First-principles data

| Compound | Space group | Case | Theory | Remark | Result |
|---|---|---|---|---|---|
| ScHfIr₂ | P4/mmm | Fe replacing Ir (Fe_Ir), 1 in 16 | r²SCAN | - | cell length a 3.135 angstrom; unit-cell edge length c 6.903 angstrom; mean dopant–neighbour distance over the 14 closest atoms 2.969 angstrom; volume change per atom -0.473 % |
| Ti₃SiO₈ | P2/m | - | r²SCAN | - | cell length a 4.491 angstrom; cell parameter along the b axis 2.882 angstrom; unit-cell edge length c 9.041 angstrom |
| HgP₂ | P4₃2₁2 | - | HSE06 | - | cell length a 5.291 angstrom; unit-cell edge length c 19.73 angstrom; ρ_calc 6.315 g cm⁻³; mean NN distance 2.286 angstrom; minimum interatomic distance 2.172 angstrom |
| AlTaC₂ | P3m1 | - | r²SCAN | - | cell length a 3.561 angstrom; unit-cell edge length c 4.510 angstrom |
| ordered Sc₀.₇₅Ga₀.₂₅N | Pmmm | Si replacing N (Si_N) (site 4 of 5), 12.5% Si | r²SCAN | - | cell length a 3.200 angstrom; cell parameter along the b axis 4.397 angstrom; unit-cell edge length c 14.51 angstrom; mean dopant–neighbour distance over the 6 closest atoms 2.834 angstrom; volume change per atom 16.62 % |
| CuNb2O6 | P-1 | Au substituting for Cu, 1 in 4 | r²SCAN | not the ground state | cell length a 3.851 angstrom; cell parameter along the b axis 5.189 angstrom; unit-cell edge length c 6.543 angstrom; mean dopant–neighbour distance over the 4 closest atoms 2.112 angstrom; volume change per atom 2.034 % |
| La₆PSb₅ | C2/m | Ca replacing La (Ca_La) (site 2 of 2), 1 in 18 | r²SCAN | - | cell length a 7.939 angstrom; cell parameter along the b axis 13.74 angstrom; unit-cell edge length c 7.924 angstrom; mean dopant–neighbour distance over the 6 closest atoms 3.244 angstrom; volume change per atom -0.288 % |
| Pt₅Zn₂Al | Pbam | Au replacing Pt (Au_Pt) (next to 1 Al, 7 Pt and 4 Zn), 1 in 20 | r²SCAN | - | cell length a 5.418 angstrom; cell parameter along the b axis 10.68 angstrom; unit-cell edge length c 4.031 angstrom; mean dopant–neighbour distance over the 12 closest atoms 2.785 angstrom; volume change per atom 0.471 % |
| SbTe₅ | P2/m | - | r²SCAN | - | cell length a 5.865 angstrom; cell parameter along the b axis 4.269 angstrom; unit-cell edge length c 8.035 angstrom |
| Fe6Co2Pd3Ni | P4mm | Cr substituting for Fe (site 3 of 6), 16.7% Cr | PBEsol | - | cell length a 2.618 angstrom; unit-cell edge length c 20.99 angstrom; mean dopant–neighbour distance over the 12 closest atoms 2.565 angstrom; volume change per atom -1.049 % |
| MoN | P63/mmc | Sr substituting for Mo (site 1 of 2), 1 in 16 | r²SCAN | - | cell length a 2.877 angstrom; unit-cell edge length c 11.49 angstrom; mean dopant–neighbour distance over the 6 closest atoms 2.378 angstrom; volume change per atom 3.034 % |
| Hf₂ZrCN₂ | C2/m | - | r²SCAN | - | cell length a 5.611 angstrom; cell parameter along the b axis 9.750 angstrom; unit-cell edge length c 3.240 angstrom |
| CaTi2O4 | Cmcm | Ni substituting for Ti, 1 in 12 | r²SCAN | - | cell length a 3.082 angstrom; cell parameter along the b axis 9.706 angstrom; unit-cell edge length c 10.01 angstrom; mean dopant–neighbour distance over the 6 closest atoms 2.084 angstrom; volume change per atom 0.116 % |
| ordered Hf₀.₃₇₅Ti₀.₆₂₅N | R3̄m | O replacing N (O_N) (site 3 of 4), 4.17% O | r²SCAN | - | cell length a 3.080 angstrom; unit-cell edge length c 60.34 angstrom; mean dopant–neighbour distance over the 6 closest atoms 2.296 angstrom; volume change per atom 0.249 % |
| ordered Mg₀.₁₂₅Cd₀.₃₇₅Hg₀.₅Te | Pm | Pb replacing Hg (Pb_Hg) (site 1 of 4), 1 in 8 | r²SCAN | - | cell length a 8.037 angstrom; cell parameter along the b axis 4.647 angstrom; unit-cell edge length c 15.36 angstrom; mean dopant–neighbour distance over the 4 closest atoms 3.093 angstrom; volume change per atom 1.802 % |
| Ag₄CdGe₂S₇ | Cc | Br replacing S (Br_S) (site 6 of 7), 1 in 14 | HSE06 | - | cell length a 17.71 angstrom; cell parameter along the b axis 6.978 angstrom; unit-cell edge length c 10.75 angstrom; mean dopant–neighbour distance over the 4 closest atoms 2.857 angstrom; volume change per atom 2.578 % |